First-principles data

PET-OMat-S (machine-learned potential) run on Pt₆Ca₂Si [No. 12] finished: mean atomic volume = 18.0 Å^3/atom
DFT-PBEsol run on Rh₂Co₄Ir [No. 160] finished: total magnetic moment per atom = 1.04 μ_B/atom
DFT-r2SCAN run on Sn₂CaTe₃ [No. 164], -2% biaxial strain in the (0001) plane finished: hole eff. mass (directional harmonic avg.) = 0.116 m0, elastic strain energy = 5.674 meV/atom, mean in-plane stress (negative in compression) = -1.390 GPa
SevenNet-l3i5 (machine-learned potential) run on Ga₂In₂SeTe₃ [No. 160] finished: G_VRH = 19.26 GPa, modulus of elasticity (Hill average) = 49.99 GPa, C11 = 66.39 GPa, C12 = 27.82 GPa, C13 = 30.93 GPa, C33 = 59.19 GPa
r²SCAN+rVV10 run on C₁₂O₁₂Ru₄S₄ [No. 217], at 1.5 GPa (remark: doubtful) finished: hole eff. mass (directional harmonic avg.) = 5.428 m0
DFT-HSE06 run on PbMnSb₂O₈ [No. 65], on the lattice of MnSnSb2O8 finished: D(E) averaged from about 0.4 eV below to about 0.4 eV above EF = 0.110 states/eV per atom, spin polarisation in the vicinity of the Fermi level = 97.77 %, maximum spin magnetic moment on a single atom = 4.340 Bohr magnetons
PET-OMat-S (machine-learned potential) run on Cu₃AgNi₂ [No. 123] finished: C44 = 81.23 GPa, polycrystalline Poisson's ratio ν (Hill average) = 0.358, aggregate compressional wave velocity VP = 4.728 km/s, S-wave velocity of the polycrystalline material = 2.220 km/s, elastic Debye temperature θD = 321.5 K
DFT-PBEsol run on Ag₂SiS₃ [No. 14], +2% uniaxial strain along [010] finished: calculated energy gap = 1.30 eV
PET-OMat-S (machine-learned potential) run on Mn₄SrBaO₆ [No. 12] (remark: doubtful: it relaxed to a cell whose proportions differ from the given one's by over 8%) finished: bulk modulus B0 = 47 GPa
rigid-ion Morse (force field) run on ordered Sr₀.₅Ca₀.₅O [No. 166], +1% biaxial strain in the (0001) plane finished: mean atomic volume = 15.4 Å^3/atom
DFT-HSE06 run on Co6GaAl5 [Cmmm], +1% biaxial strain in the (001) plane, other dimensions held finished: calculated energy gap = 0.00 eV
DFT (LDA) run on In₃BN₂P₂ [No. 156], -1.2% biaxial strain in the (0001) plane finished: D(E) averaged from about 0.2 eV below to about 0.2 eV above EF = 0.106 states/eV per atom
MACE-MPA-0+D3(BJ) (machine-learned potential) run on Zn₃Mg₄O₇ [No. 166], R-3m order with 29% unlike pairs finished: enthalpy of formation = -2.33 eV per atom
DFT-PBEsol run on AlGa₂As₃ [No. 8] finished: calculated minimum direct energy gap = 0.637 eV
DFT-r2SCAN run on MoTa₂Ti [No. 225] finished: mean atomic volume = 17.0 Å^3/atom
HISS run on PtSeO4 [Cmcm] finished: conduction-band effective mass = 0.49 m0